| Crystal | Space group | Functional | Remark | Result |
|---|---|---|---|---|
| rhombohedral Al3In4P7 | R3m, No. 160 | PET-MAD-S 1.6 (machine-learned potential) | - | C44 32.19 GPa; isotropic Poisson ratio (VRH) 0.281; Vickers hardness (empirical model) 5.488 GPa; longitudinal wave speed c_L in a polycrystal 5.576 km/s; polycrystalline transverse sound velocity 3.079 km/s; elastic Debye temperature θ_D 357.0 K |
| rhombohedral Mn3Ni2Pd2 | R3m, No. 160 | MACE-MPA-0 (machine-learned potential) | not the ground state | C44 68.88 GPa |